Simulation summary

Q: What does G₀W₀@r²SCAN give for beta-SeO₂?
A: The calculated minimum direct G0W0 band gap without excitonic effects is 6.43 eV.

Task: estimate the r²SCAN's bands fitted to HSE06's (with spin-orbit coupling) result for LaPaS₄ [R3̄m].
Answer: Eg used (HSE06+SOC) 2.47 eV

Task: estimate the HSE result for La₃AsS₆ [Cmc2₁].
Answer: calculated direct band gap 2.78 eV

Task: estimate the HSE result for Cu2CdSiTe2Se2 [C2].
Answer: calculated energy band gap 1.32 eV

Task: estimate the r²SCAN+U result for CuGeO₃ [P2₁/c].
Answer: lowest optical phonon frequency ω_opt(Γ) 93 cm-1

Task: estimate the r²SCAN result for Sc₂TiN₃ [P3̄m1] (spin-orbit: if heavy).
Answer: minimum over directions of the phonon-limited resistivity ρ at 300 K (r2SCAN, with SOC correction if any) 18.60 μΩ cm, resistivity anisotropy ρ_max/ρ_min (r2SCAN, with any spin-orbit correction) 2.17, ρph(77 K) from Ziman's formula (r2SCAN, with any SOC correction) 1.27 μΩ cm, phonon-limited TCR at 300 K (r2SCAN, including any SOC correction) 0.477 % per K, τ_Drude (300 K, r2SCAN, SOC-corrected where applicable) 11.2 fs and unscreened plasma frequency (r2SCAN, spin-orbit corrected where applicable) 4.39 eV

Q: What does Boltzmann equation in r²SCAN+rVV10 give for Hg₂GeSiP₄ [I4̄]?
A: The coherence fraction κC/(κP + κC) at 300 K from r2SCAN BTE calculations is 2.14 %, the ratio of largest to smallest principal lattice thermal conductivity at 300 K from the phonon Boltzmann equation at the r²SCAN level is 1.19, the κ_lat along the lowest-conductivity axis (T = 300 K, BTE, r²SCAN) is 2.39 W m⁻¹ K⁻¹, the average phonon broadening relative to mode frequency at 300 K from the BTE with the r2SCAN functional is 1.19 %, the average lattice thermal conductivity at 300 K from the Boltzmann transport equation with r2SCAN is 2.69 W m⁻¹ K⁻¹ and the direction-averaged lattice thermal conductivity κL for 20 nm grains at 300 K from dispersion-corrected r2SCAN is 0.926 W m⁻¹ K⁻¹.

Task: estimate the r²SCAN result for the (101̄2) face of Lu₅Pb₃ [P6₃/mcm].
Answer: E_vac − EF 3.71 eV

Task: estimate the HSEsol result for Cu₂AlBS₄ [I4̄].
Answer: V/N 15.9 Å3/atom

Task: estimate the Boltzmann equation in r²SCAN result for Cd₂GeSiP₄ [I4̄] (temperature: 300).
Answer: average lattice thermal conductivity at 300 K from the Boltzmann transport equation with r2SCAN 12.80 W m⁻¹ K⁻¹, κ_lat along the lowest-conductivity axis (T = 300 K, BTE, r²SCAN) 12.20 W m⁻¹ K⁻¹, ratio of largest to smallest principal lattice thermal conductivity at 300 K from the phonon Boltzmann equation at the r²SCAN level 1.07, average phonon broadening relative to mode frequency at 300 K from the BTE with the r2SCAN functional 0.90 % and coherence fraction κC/(κP + κC) at 300 K from r2SCAN BTE calculations 0.44 %

Q: What does r²SCAN give for the (113) surface of CeCr2Si2C [P4/mmm]?
A: The E_vac − EF is 4.00 eV.

Q: What does r²SCAN give for ruarsite (RuAsS) [P21/c]?
A: The crystallographic density Dx is 7.09 g/cm3, the decomposition energy (negative if stable) is -21 meV atom⁻¹ and the atomization energy per atom is 4.64 eV/atom.
In the lab, RuAsS (P21/c) shows a density of 7.08 g/cm³ (ruarsite).

Task: estimate the r²SCAN result for Ca₂PbSiN₄ [I4̄2m].
Answer: phonon mean-free-path at a normalised accumulated thermal conductivity of 0.5 at 300 K (Peierls–Boltzmann equation, r²SCAN) 31.6 nm and relative weight of four-phonon processes in the scattering of heat-conducting phonons at 300 K (r2SCAN Boltzmann transport) 4.4 %

Q: What does HSE give for MoOF₃ [P2₁/c]?
A: The calculated direct band gap is 3.33 eV and the calculated energy gap including spin-orbit interaction is 3.28 eV.

Task: estimate the HSE result for defect chalcopyrite ZnIn₂Te₄.
Answer: calculated direct band gap 1.69 eV
Measurements on it find a smallest direct gap of 1.87 eV (reflectivity).

Task: estimate the r²SCAN+U result for Sr₂Mn(CO₃)F₅ [P2₁/c].
Answer: phonon mean free path at 50% cumulative lattice thermal conductivity at 300 K (BTE, r2SCAN+U) 8.2 nm and Γ_4ph/Γ_total of heat-carrying phonons at 300 K (r2SCAN+U, BTE) 14.8 %

Task: estimate the HSE result for Sr₂ErNbO₆ [P2₁/c] (remark: 4f levels left out).
Answer: calculated direct band gap 4.93 eV

Task: estimate the r²SCAN result for ZrRu₆P₄ [P6̄m2].
Answer: rms Fermi velocity 3.33 10⁵ m/s, ħω_p,a 2.16 eV, plasma frequency ωp along b 2.16 eV and ωp,c 3.92 eV

Task: estimate the r²SCAN result for the (110) face of ferroelectric orthorhombic HfO₂.
Answer: surface energy 1.76 J/m²

Task: estimate the r²SCAN+rVV10 result for TaTe₅ [Cmcm].
Answer: E_f -0.18 eV/atom

Q: What does strained cells' levels (r²SCAN, without spin-orbit coupling) give for BaIn₂As₂ [P2/m]?
A: The conduction-band deformation potential is 3.2 eV.

Q: What does r²SCAN+U, quasi-harmonic to first order give for CuZnW₂O₈ [P1]?
A: The αV/3 (300 K, r2SCAN+U) is 8.0 10⁻⁶/K, the mean linear thermal expansion coefficient from 300 to 1000 K calculated with r2SCAN+U is 8.8 10⁻⁶/K, the r2SCAN+U Grüneisen parameter γ at 300 K is 0.87 and the r2SCAN+U thermal pressure coefficient at 300 K is 2.42 MPa/K.

Q: What does r²SCAN give for Sc₂CS [R3̄m]?
A: The E_f is -1.55 eV/atom.

Q: What does Meep, on r²SCAN+rVV10 with the gap of HSE06 give for CdAlSbS [R3m]?
A: The efficiency of one zone of a flat lens at a wavelength of 633 nm is 65.4 %.